First-principles data

| crystal | symmetry | case | theory | computed band gap [eV] |
|---|---|---|---|---|
| AsAuS2 | P-1, triclinic | - | GW (G₀W₀@HSE06) | 1.27 |
| Cu2MnSbS4 | I-42m | - | r2SCAN meta-GGA | 0.00 |
| SnGe2Si5 | R3m | - | HSE06 hybrid DFT | 0.60 |
| V2ZnN | R-3m | on the lattice of Ti2ZnN | vdW-DF-C09 | 0.00 |